Calculated properties

crystal	case	theory	remark	ΔrE for separately adsorbed species [eV]
the reaction Rh(CH2CHCHCH2)(Cp)* → Rh(CH2CHCHCH2)* + (Cp)* on Rh(100)	-	r2SCAN+rVV10//rev-vdW-DF2	this method puts whole depositions too far uphill; an adsorbate's ring lies on the surface, and has nearly left its metal	-0.73
reaction ScCp2* → Sc(Cp)* + (Cp)* on Sc/Si-terminated ScSi(010) (axes c < a < b)	-	optB88-vdW//rev-vdW-DF2	this method puts whole depositions too far uphill	0.82
dissociation of adsorbed Al(N(CH3)2)2(EtCp) into Al(N(CH3)2)(EtCp) and N(CH3)2, both adsorbed, on Al-terminated NiAl(100)	-	RPBE//rev-vdW-DF2	this method puts whole depositions too far uphill; an adsorbate's ring lies on the surface, and has nearly left its metal	-0.32
reaction SiHC(CH3)(NCH3)2* → Me-amd* + SiH* on Ni(111)	Me-amd: N,N'-dimethylacetamidinate	optB88-vdW//rev-vdW-DF2	not checked against measurements	-1.58
reaction Al(C2H5)2(dmap)* → Al(C2H5)(dmap)* + C2H5* on Al/Cu-terminated θ-CuAl2(101)	dmap: 1-dimethylamino-2-propoxide	rev-vdW-DF2	this method puts whole depositions too far uphill	-0.41
reaction Ta((CH3)3CN)(N(CH3)2)3(NH2)* → Ta((CH3)3CN)(N(CH3)2)2(NH2)* + N(CH3)2* on N-terminated ε-TaN(10-11)	-	rev-vdW-DF2	this method puts whole depositions too far uphill	-1.98
reaction SiF* → F* + Si* on Si-terminated NbSi2(10-12) precovered with 13.7 Si per nm²	supercell area of 1.53 nm²	RPBE//rev-vdW-DF2	not checked against measurements; the surface itself rearranges; the layer has a lower arrangement that the search missed	-0.33
the reaction CO* → C* + O* on Al-terminated Ni2Al3(10-11)	-	RPBE//rev-vdW-DF2	not checked against measurements	-2.36